First-principles data

[DFT (r2SCAN)] Ti4Ir5Cu in #123: real part ε1 of the complex permittivity for 633 nm light = 15, ε2 at 633 nm = 22
[DFT (r2SCAN)] LaScAs2 in #166: real part ε1 of the complex permittivity for 633 nm light = 9.5, ε2 at 633 nm = 10
[DFT (r2SCAN)] V3Fe4Al in Pmmm: real part ε1 of the complex permittivity for 633 nm light = 2.0, ε2 at 633 nm = 19
[DFT (r2SCAN)] Yb2FeAl3 in #166: real part ε1 of the complex permittivity for 633 nm light = -4.5, ε2 at 633 nm = 19
[DFT (r2SCAN)] Ca2AuSn in #38: real part ε1 of the complex permittivity for 633 nm light = 0.69, ε2 at 633 nm = 16
[DFT (r2SCAN)] Pd4CuIn in #12: real part ε1 of the complex permittivity for 633 nm light = -7.1, ε2 at 633 nm = 16
[DFT (r2SCAN)] Sc4GeAsSe2 in #10: real part ε1 of the complex permittivity for 633 nm light = 6.9, ε2 at 633 nm = 12
[DFT (r2SCAN)] Ba2MgAl7 in P-4m2: real part ε1 of the complex permittivity for 633 nm light = 1.6, ε2 at 633 nm = 32
[DFT (r2SCAN)] Ti4Mo2Si3C3 in C2/c: real part ε1 of the complex permittivity for 633 nm light = 2.7, ε2 at 633 nm = 18
[DFT (r2SCAN)] HfRhGa2 in #63: real part ε1 of the complex permittivity for 633 nm light = -1.1, ε2 at 633 nm = 17
[DFT (r2SCAN)] Mg3Au2Ga4 in #12: real part ε1 of the complex permittivity for 633 nm light = -10, ε2 at 633 nm = 29
[DFT (r2SCAN)] SrZnGe3 in #107: real part ε1 of the complex permittivity for 633 nm light = 5.4, ε2 at 633 nm = 14
[DFT (r2SCAN)] BaPd4BiP2 in P4/mmm: real part ε1 of the complex permittivity for 633 nm light = -9.2, ε2 at 633 nm = 13
[DFT (r2SCAN)] TiCoIr2 in #123: real part ε1 of the complex permittivity for 633 nm light = 11, ε2 at 633 nm = 30
[DFT (r2SCAN)] Ca2Pt3ZnSi4 in P-4m2: real part ε1 of the complex permittivity for 633 nm light = -9.0, ε2 at 633 nm = 13
[DFT (r2SCAN)] BaAg12 in #139: real part ε1 of the complex permittivity for 633 nm light = -17, ε2 at 633 nm = 7.7
[r2SCAN+rVV10] BaMgSnSb2 in #36: real part ε1 of the complex permittivity for 633 nm light = 9.7, ε2 at 633 nm = 17
[DFT (r2SCAN)] RhGa2 in #63: real part ε1 of the complex permittivity for 633 nm light = 6.3, ε2 at 633 nm = 14
[DFT (r2SCAN)] Nb2PdGa in #123: real part ε1 of the complex permittivity for 633 nm light = -8.8, ε2 at 633 nm = 19
[DFT (r2SCAN)] Sr3Rh4As4 in #217: real part ε1 of the complex permittivity for 633 nm light = -1.3, ε2 at 633 nm = 15
[DFT (r2SCAN)] BaLaPd4 in #216: real part ε1 of the complex permittivity for 633 nm light = 5.4, ε2 at 633 nm = 18
[DFT (r2SCAN)] ZrAgIn in #194: real part ε1 of the complex permittivity for 633 nm light = -2.4, ε2 at 633 nm = 16
[DFT (r2SCAN)] SrMn3Ge2 in P63/mmc: real part ε1 of the complex permittivity for 633 nm light = 5.3, ε2 at 633 nm = 12
[DFT (r2SCAN)] Sr4CdZn in P4/mmm: real part ε1 of the complex permittivity for 633 nm light = -10, ε2 at 633 nm = 6.8
[DFT (r2SCAN)] TiTaMoCo in #216: real part ε1 of the complex permittivity for 633 nm light = 9.5, ε2 at 633 nm = 31
[DFT (r2SCAN)] Hf3Ni2Cu in #65: real part ε1 of the complex permittivity for 633 nm light = -1.6, ε2 at 633 nm = 11
[DFT (r2SCAN)] Mg3Cu2 in #127: real part ε1 of the complex permittivity for 633 nm light = -27, ε2 at 633 nm = 12
[DFT (r2SCAN)] Ir2Ga in #10: real part ε1 of the complex permittivity for 633 nm light = -3.3, ε2 at 633 nm = 27
[DFT (r2SCAN)] Pt2AgAu in #166: real part ε1 of the complex permittivity for 633 nm light = -9.3, ε2 at 633 nm = 17
[DFT (r2SCAN)] Pt3Te2 in #15: real part ε1 of the complex permittivity for 633 nm light = -2.3, ε2 at 633 nm = 23
[DFT (r2SCAN)] ScMgZrCu in #99: real part ε1 of the complex permittivity for 633 nm light = -8.5, ε2 at 633 nm = 19
[DFT (r2SCAN)] Mg3GaSn2 in #65: real part ε1 of the complex permittivity for 633 nm light = -20, ε2 at 633 nm = 32